IrSbTe [P213] (-1% equibiaxial strain in (111)) was studied in TM, where its electron effective mass m* equals 0.57 m_0. C12H9NOS2 [P21/c] (under 1 GPa pressure) was studied in r2SCAN+D3(BJ) (remark: doubtful: the cell isn't fully relaxed), where its electron effective mass m* equals 3.93 m_0. Within GLLB-SC, Sc2S2Te [Immm] ((001) in-plane biaxial strain of +3%, no out-of-plane cell relaxation) is found to have an electron effective mass m* of 0.81 m_0. Within TASK, wurtzite MgSe [P63mc] (-0.75% uniaxial strain along [11-20]) is found to have an electron effective mass m* of 0.26 m_0. Within r²SCAN, RhBa3C3N3 [P63/m] (uniaxial strain ∥ [11-20]: +1.6%) is found to have an electron effective mass m* of 0.73 m_0. PbFBr [C2/m] was studied in rev-vdW-DF2, where its electron effective mass m* equals 0.66 m_0. Within TPSS, AlNbO4 [P2/c] is found to have an electron effective mass m* of 1.38 m_0. BaSrCl4 [P4/mmm] (+2.4% biaxial strain in the (110) plane) was studied in PBEsol+D3, where its electron effective mass m* equals 0.51 m_0. Within MS0, GeSiO4 [Fdd2] (-1.5% uniaxial strain along [001]) is found to have an electron effective mass m* of 0.50 m_0. Within LDA, IAtCl2 [P-1] (remark: doubtful) is found to have an electron effective mass m* of 0.82 m_0. OsO2F4 [P61] (+0.5% equibiaxial strain in (0001)) was studied in LDA, where its electron effective mass m* equals 2.63 m_0. Within HISS, GaIn6P7 [R3] is found to have an electron effective mass m* of 0.11 m_0.